DFT results

- K2AlF6 [P-3m1]: BEEF-vdW wavenumber of the lowest-lying optical phonon at the Brillouin zone centre (negative if imaginary) 60.27 cm^-1
- Pd2B [I4/mcm]: MS-B86bl density of states within about 0.4 eV of the Fermi energy 0.376 states/eV per atom
- SiCl3Br [Pmn2_1]: MACE-MPA-0+D3(BJ) (machine-learned potential) cell volume per atom 32.3 Å³/atom
- Pd2CuGa [P4/mmm]: HSE12s wavenumber of the lowest-lying optical phonon at the Brillouin zone centre (negative if imaginary) 108.5 cm^-1
- Rb3NaCuI5 [Imm2]: PBEsol mh* (harmonic average over directions) 1.009 m0, highest Gamma-point phonon wavenumber of the calculated cell 206.1 cm^-1
- LaMnGa [P4/nmm]: HSE06 (remark: not the ground state; doubtful) c44 26.57 GPa, Poisson's ratio (Voigt–Reuss–Hill average) 0.263, longitudinal sound speed in the polycrystalline material 4.011 km/s, aggregate shear-wave velocity VS 2.275 km/s, Debye temperature from elastic constants 259.2 K
- Be2Ge2P3As [C2]: HSE06 effective mass of electrons 0.35 m0
- Ti3Rh [Fm-3m]: LAK (remark: not the ground state) spin polarization ratio near the Fermi energy -52.93 %, largest local spin magnetic moment μ_spin 1.395 μ_B
- NbWMo2 [Imm2]: PBEsol electron-phonon resistivity at 300 K 4.4 μΩ cm
- Ta3Cu2 [I4/mmm]: SevenNet-0 (machine-learned potential) isotropic shear modulus μ (Hill approximation) 24.16 GPa, modulus of elasticity (Hill average) 69.67 GPa, c11 211.8 GPa, c12 193.2 GPa, c13 192.2 GPa, c33 228.7 GPa
- Hg3CdSe2Te2 [R3m]: Stillinger-Weber (force field) c44 16.38 GPa, Poisson's ratio (Voigt–Reuss–Hill average) 0.328, longitudinal sound speed in the polycrystalline material 3.050 km/s, aggregate shear-wave velocity VS 1.542 km/s, Debye temperature from elastic constants 164.3 K
- LaZn [Imma]: LAK density of states within about 0.2 eV of the Fermi energy 0.812 states/eV per atom, average vF 3.990 10⁵ m/s